GGA-PBEsol run on In2Al2NAs3 (Cm) (remark: without LO-TO splitting) finished: highest Γ-point phonon frequency = 466 1/cm
GGA-PBEsol run on cubic LiLuNiSn (F-43m, No. 216), (001) in-plane biaxial strain of -1% (remark: without LO-TO splitting) finished: highest Γ-point phonon frequency = 394 1/cm
r²SCAN run on MnCo4InGa2 (Pmmm) (remark: doubtful; without LO-TO splitting) finished: highest Γ-point phonon frequency = 295 1/cm
GGA-PBEsol run on orthorhombic SrAu2GaSn (Imm2, No. 44) (remark: without LO-TO splitting) finished: highest Γ-point phonon frequency = 215 1/cm
HSE run on cubic Sr3InO (Pm-3m, No. 221), (001) in-plane biaxial strain of -1% (remark: without LO-TO splitting) finished: highest Γ-point phonon frequency = 231 1/cm
PET-OMat-S (machine-learned potential) run on NbTaB2 (Pmc21) (remark: without LO-TO splitting) finished: highest Γ-point phonon frequency = 629 1/cm
SevenNet-l3i5 (machine-learned potential) run on tetragonal Ga4GeO4 (I-4, No. 82) (remark: without LO-TO splitting) finished: highest Γ-point phonon frequency = 391 1/cm
BEEF-vdW run on rutile VO2 (P42/mnm, No. 136) (remark: without LO-TO splitting) finished: highest Γ-point phonon frequency = 654 1/cm [observed: VO2 (low-temperature phase, P21/c): highest zone-centre phonon 710 cm⁻¹ (infrared-active, E perpendicular to a_m, infrared spectroscopy)]
GGA-PBEsol run on monoclinic In6P4SbAs (Cm, No. 8), +3% equibiaxial strain in (010), other strain components zero (remark: without LO-TO splitting) finished: highest Γ-point phonon frequency = 293 1/cm
r²SCAN run on monoclinic CdZn3S2Te2 (Pm, No. 6) (remark: without LO-TO splitting) finished: highest Γ-point phonon frequency = 295 1/cm
GGA-PBEsol run on K2TiCl6 (P-3m1) (remark: without LO-TO splitting) finished: highest Γ-point phonon frequency = 330 1/cm
rVV10 run on rhombohedral Sb4S3SeTe2 (R3m, No. 160) (remark: without LO-TO splitting) finished: highest Γ-point phonon frequency = 234 1/cm
GGA-PBEsol run on InGaS2 (P21/m), +1.6% biaxial strain in the (010) plane (remark: without LO-TO splitting) finished: highest Γ-point phonon frequency = 409 1/cm
WC run on InCl (P63/mmc) (remark: without LO-TO splitting) finished: highest Γ-point phonon frequency = 96 1/cm
GGA-PBEsol run on rhombohedral KBrCl2 (R-3m, No. 166), under +1.5% shear between [1-100] and [0001] (remark: without LO-TO splitting) finished: highest Γ-point phonon frequency = 273 1/cm
PET-OMAD-S (machine-learned potential) run on In2Al2NP3 (Amm2), on the lattice of In2Al2NAs3 (remark: without LO-TO splitting) finished: highest Γ-point phonon frequency = 533 1/cm
GGA-PBEsol run on rhombohedral YC3O6H3 (R3m, No. 160) (remark: without LO-TO splitting) finished: highest Γ-point phonon frequency = 2941 1/cm
CHGNet 0.3.0 (machine-learned potential) run on Ga4BAs5 (I-4m2), +2% uniaxial strain along [100], other dimensions held (remark: without LO-TO splitting) finished: highest Γ-point phonon frequency = 335 1/cm
GGA-PBEsol run on Sr2YNbO6 (C2/m) (remark: without LO-TO splitting) finished: highest Γ-point phonon frequency = 781 1/cm
r²SCAN run on AuIn2SnBi (P3m1) (remark: without LO-TO splitting) finished: highest Γ-point phonon frequency = 133 1/cm
GGA-PBEsol run on rhombohedral Ta2ZnGa3 (R-3m, No. 166) (remark: without LO-TO splitting) finished: highest Γ-point phonon frequency = 347 1/cm
HSE06+D3(BJ) run on monoclinic NbOClBr2 (C2, No. 5), -2.4% uniaxial deformation along [100], cell otherwise fixed (remark: without LO-TO splitting) finished: highest Γ-point phonon frequency = 698 1/cm
GGA-PBEsol run on orthorhombic VWN (Imma, No. 74) (remark: without LO-TO splitting) finished: highest Γ-point phonon frequency = 663 1/cm
r²SCAN run on hexagonal Ni2B (P63/mmc, No. 194), at the lattice parameters of Pt2B (remark: without LO-TO splitting) finished: highest Γ-point phonon frequency = 443 1/cm